Simulation summary

Compound & Space group & Case & Method & Computed gap between filled and empty levels [eV] \\
\hline
Ga3Al3AsSb5 & P3m1 & neutral Ga-on-Al antisite (site 3 of 3), 36-atom cell & DFT-LDA & 0.000 \\